{"compound": "Al2S3", "space_group": "R-3c, no. 167", "lab value": "Al2S3 (wurtzite): band gap 4.1 eV (298 K)", "method": "DFT-PBEsol", "theoretical VBM–CBM gap [eV]": 2.4}
{"compound": "AlB3N4", "space_group": "Imm2, no. 44", "system": "at 2 gigapascals", "method": "PBE+D3(BJ)", "cell volume per atom [Å3/atom]": 9}
{"compound": "SrHgF3", "space_group": "R3c", "method": "DFT-r2SCAN", "remark": "doubtful: it includes the strain energy of another functional's geometry", "heat of formation [eV atom⁻¹]": -2.8}
{"compound": "YbScSi2", "space_group": "Amm2, no. 38", "system": "biaxially strained by +0.75% in the (100) plane", "method": "DFT-PBE", "remark": "doubtful", "average DOS within approximately ±0.2 eV of the Fermi level [states/eV per atom]": 0.586, "mean carrier speed at the Fermi energy [10⁵ m/s]": 3.446, "strain-induced change in total energy [meV/atom]": 1.052}
{"compound": "W2Mo2Se3Te5", "space_group": "P3m1, no. 156", "system": "uniaxially strained by -2% along [0001]", "method": "rev-vdW-DF2", "orientationally averaged effective hole mass (harmonic average) [m0]": 1.653, "strain-induced change in total energy [meV/atom]": 1.734, "uniaxial stress (tension positive) [GPa]": -1.145}
{"compound": "ordered Si0.25Ge0.75", "space_group": "P3m1, no. 156", "system": "biaxially strained by -0.75% in the (0001) plane", "method": "DFT-r2SCAN", "strain-induced change in total energy [meV/atom]": 1.572, "average of the two in-plane principal stresses (tension taken as positive) [GPa]": -1.546}
{"compound": "WO3", "space_group": "Cmcm, no. 63", "lab value": "WO3 (phase not stated): band gap 2.8 eV (indirect, approximate)", "method": "r²SCANh", "theoretical VBM–CBM gap [eV]": 1.8}
{"compound": "Ca2PbSnO6", "space_group": "Pmm2, no. 25", "method": "WC", "remark": "doubtful: the gap is so narrow that the bands may be inverted", "effective mass of electrons [m0]": 0.14}
{"compound": "CePrH4", "space_group": "R-3m, no. 166", "method": "DFT-PBEsol", "average DOS within approximately ±0.2 eV of the Fermi level [states/eV per atom]": 2.682, "spin polarisation of the electronic states near the Fermi level [%]": 83.73, "largest on-site spin moment [μB]": 1.998}
{"compound": "InGa3O6", "space_group": "Cm", "method": "SevenNet-l3i5 (machine-learned potential)", "heat of formation [eV atom⁻¹]": -1.7}
{"compound": "ZrO2", "space_group": "I41/amd, no. 141", "system": "lattice fixed to that of NbO2", "method": "DFT-PBEsol", "mean nearest-neighbour (NN) spacing [angstrom]": 2.007, "mean bond length between the Zr site and its 6 nearest neighbours [angstrom]": 2.011}
{"compound": "antifluorite Li2Te", "method": "TASK", "effective mass of electrons [m0]": 0.35}
{"compound": "MgGeNP", "space_group": "P3m1", "system": "+2% uniaxial strain along [11-20]", "method": "DFT-PBEsol", "low-frequency dielectric constant": 11}
{"compound": "MgLi2", "space_group": "Fd-3m, no. 227", "system": "biaxially strained by +2% in the (001) plane", "method": "DFT (LDA)", "average DOS within approximately ±0.2 eV of the Fermi level [states/eV per atom]": 0.521, "strain-induced change in total energy [meV/atom]": 2.541, "average of the two in-plane principal stresses (tension taken as positive) [GPa]": 0.944}
{"compound": "Mo6PbSn", "space_group": "Pm-3, no. 200", "system": "lattice fixed to that of Nb6PbSn", "method": "DFT-PBE", "average DOS within approximately ±0.2 eV of the Fermi level [states/eV per atom]": 0.699}
{"compound": "ordered Sn0.5Si0.5O2", "space_group": "Cmmm, no. 65", "system": "biaxially strained by +1% in the (010) plane", "method": "HSE06@PBE", "theoretical VBM–CBM gap [eV]": 3.8}
{"compound": "YGaAlN3", "space_group": "P21, no. 4", "system": "uniaxially strained by +1.6% along [010]", "method": "DFT-PBE", "orientationally averaged effective hole mass (harmonic average) [m0]": 1.326, "strain-induced change in total energy [meV/atom]": 1.803, "uniaxial stress (tension positive) [GPa]": 2.864}
{"compound": "Mg6N2PSb", "space_group": "P4/mmm, no. 123", "method": "PET-OMat-S (machine-learned potential)", "cell volume per atom [Å3/atom]": 16}
{"compound": "Ruddlesden-Popper Sr2TiO4", "system": "biaxially strained by -1.5% in the (100) plane", "method": "B3LYP", "theoretical minimum vertical band gap [eV]": 3.976}
{"compound": "rhombohedral GeTe", "system": "biaxially strained by -0.8% in the (0001) plane", "method": "HSE06@PBE", "theoretical minimum vertical band gap [eV]": 0.753}
{"compound": "Ge2As2Te5", "space_group": "P3m1, no. 156", "system": "P3m1 ordered phase, 29% dissimilar pairs", "method": "DFT-r2SCAN", "average DOS within approximately ±0.4 eV of the Fermi level [states/eV per atom]": 0.143}
{"compound": "SnGeSi2O8", "space_group": "Pmmm, no. 47", "method": "rigid-ion Morse (force field)", "cell volume per atom [Å3/atom]": 9}
{"compound": "ScGaN2", "space_group": "R-3m", "method": "DFT-PBE", "cell volume per atom [Å3/atom]": 11}
{"compound": "L11 PtAg", "space_group": "R-3m", "method": "SCAN", "average DOS within approximately ±0.2 eV of the Fermi level [states/eV per atom]": 0.372, "mean carrier speed at the Fermi energy [10⁵ m/s]": 8.996}